Task: estimate the DFT-r2SCAN result for vacancy-mediated migration of Zr in hexagonal MoC (P-6m2) (replacing molybdenum, with a molybdenum-site vacancy as its partner).
Answer: zirconium Bader net charge in the minimum-energy state 1.87 e, m_Zr, lowest-energy state 0 μ_B, relaxation volume Ω_rel of the lowest-energy state 3.2 Å^3, minimum Zr-C distance in the ground state 2.23 Å and minimum Zr-Mo distance in the ground state 2.83 Å

Q: What does r²SCAN on r²SCAN+rVV10 geometries give for a Zr atom (in C9H17N2Zr; bonded to 2 N and 5 C, and to Ge of the surface) of the adsorbed product of the step ZrCp(NMe2)3 → Zr(C5H5)(NMe2)2* + NMe2* on bare (100)-oriented germanium surface with asymmetric dimers in a primitive (2×2) pattern (surface concentration Γ = 0.78 nm⁻²) (remark: the product may have lower forms)?
A: The ground-state partial charge on Zr from Bader analysis is 2.03 e.